DFT results

HfGe5N8 [I-4], neutral N vacancy (next to 3 Ge), 28-atom cell | PBEsol (remark: doubtful) | total magnetic moment per cell 0.480 μB | maximum local spin moment 0.076 μB